Computed values

We ran DFT (r2SCAN) on a Sn-for-Ga substitution in Ti₃GaCN in P-3m1, No. 164 (1 out of 8) and found that its ΔE_sub is 0.21 eV.
When a Rh-for-Cu substitution (next to 6 Ag and 6 Cu) in Ag₃Cu₂Al₂ in R3m, No. 160 (1 out of 8) is calculated with DFT-LDA (remark: doubtful: it includes the strain energy of another functional's geometry), the ΔE_sub is 0.13 eV.
We ran AM05 on a Ru-for-Ag substitution in β-AgAlO₂ (1 out of 8) (remark: doubtful: it includes the strain energy of another functional's geometry) and found that its ΔE_sub is 3.37 eV.
We ran DFT (PBEsol) on W on a lattice site in fcc Ag (1 out of 27) (remark: doubtful) and found that its ΔE_sub is 3.64 eV.
When a Tl-for-Cd substitution in Cd₂HgO₃ in R-3m, No. 166 (1 out of 8) is calculated with r²SCAN+SOC (remark: doubtful: it includes the strain energy of another functional's geometry), the ΔE_sub is 1.42 eV.
We ran DFT (r2SCAN) on a Sn-for-Pd substitution in ZrPdSi in Pnma, No. 62 (1 out of 8) and found that its ΔE_sub is 2.73 eV.
We ran BEEF-vdW on a Mg-for-Al substitution (site 1 of 2) in D022 TaAl₃ (1 out of 27) and found that its ΔE_sub is 0.78 eV.
We ran hybrid DFT (HSE06) on a Mg-for-P substitution (site 2 of 5) in BeP₂ in C2/c, No. 15 (1 out of 32) (remark: doubtful: it includes the strain energy of another functional's geometry) and found that its ΔE_sub is 2.83 eV.